DFT results

crystal & symmetry & method & remark & formation energy [eV atom⁻¹] & lab value \\
\hline
h-WO₃ & P6/mmm & HSE06 & - & -2.07 & WO3 (P21/c): formation enthalpy -841 kJ/mol (298 K) \\
La₆IrCo & R-3 & PBEsol & - & -0.19 & - \\
BaCaBiBr & R-3m & PET-MAD-S 1.6 (machine-learned potential) & - & -1.73 & - \\
FeCo2Ni2 & R-3m & r²SCAN & - & 0.00 & - \\
Ca₃WO₆ & R-3 & PBEsol & - & -2.93 & Ca3WO6 (P21/c): formation enthalpy -2930.5 kJ/mol, or -3.0372 eV/atom (298 K) \\
SrNbIr & P4/nmm & PET-OMat-S (machine-learned potential) & - & -0.32 & - \\
CrAlSe₃ & Cmc2₁ & vdW-DF-cx & doubtful: it includes the strain energy of another functional's geometry & -0.67 & - \\
CdZn₂Se₂Te & P3m1 & PBEsol & - & -0.53 & - \\
Ti₂CoNiPt₄Al₄ & Cm & r²SCAN & - & -0.78 & - \\
Li₂RaGeTe₂Se₂ & Fmm2 & PET-MAD-S 1.6 (machine-learned potential) & - & -1.10 & - \\
RbLi2InCl6 & R-3 & r2SCAN+rVV10 & - & -1.91 & - \\
Sr₅N₂S₂ & C2/m & SG4 & - & -1.15 & - \\
SrAl₄Ga₂ & Pmm2 & PBEsol & - & -0.14 & - \\
tetragonal double perovskite Cs₂AgAuCl₆ & - & MACE-MPA-0 (machine-learned potential) & - & -1.21 & - \\
BaMg₆Al₂ & P4/mmm & MACE-MPA-0 (machine-learned potential) & - & -0.07 & - \\
Mn2FeB2 & P4/mbm & PBEsol & - & -0.45 & - \\
ordered ZnSi₀.₇₅Ge₀.₂₅O₃ & Cm & MACE-MPA-0 (machine-learned potential) & - & -2.22 & - \\
ordered In₀.₆Ga₀.₄As₀.₄Sb₀.₆ & R3m & HSE06 & doubtful: it includes the strain energy of another functional's geometry & -0.28 & - \\
Ti₈C₄NO₃ & R-3m & SevenNet-l3i5 (machine-learned potential) & - & -1.65 & - \\
NbIr₃ & P6₃/mmc & r2SCAN+SOC & - & -0.67 & - \\
Lu2SnCl2 & P-3m1 & PET-OMAD-S (machine-learned potential) & doubtful: it includes the strain energy of another functional's geometry & -1.35 & - \\
TaSnSe₂ & P6₃/mmc & r2SCAN+SOC & doubtful: it includes the strain energy of another functional's geometry & -0.68 & - \\
Sr₃Au₂In₇ & C2/m & PET-MAD-S 1.6 (machine-learned potential) & - & -0.52 & - \\
ordered Ta₀.₇₅Nb₀.₂₅Pd₂ & Immm & PET-OMAD-S (machine-learned potential) & - & -0.46 & - \\
Mn2Fe4CoPd5 & Pmm2 & HSE06 & not the ground state; doubtful: it includes the strain energy of another functional's geometry & -0.32 & - \\
NbTi₂Te₂Se₄ & C2/m & HSE06 & doubtful: it includes the strain energy of another functional's geometry & -1.00 & - \\
MnFe₄Co & P3m1 & GAM & doubtful: it includes the strain energy of another functional's geometry & 0.65 & - \\
MgMo₂Si₂ & P4/mbm & TM & doubtful: it includes the strain energy of another functional's geometry & -0.44 & - \\
Ba₄Cu₃ & C2/m & PBEsol+D3(BJ) & doubtful: it includes the strain energy of another functional's geometry & 0.19 & - \\
BaAl₂S₄ & P4/nbm & LDA & doubtful: it includes the strain energy of another functional's geometry & -1.59 & - \\
K₂AgAuZrTe₄ & C222 & HSE06 & - & -0.88 & - \\
HfNb₃C₂N₂ & Cm & optB88-vdW & doubtful: it includes the strain energy of another functional's geometry & -1.08 & - \\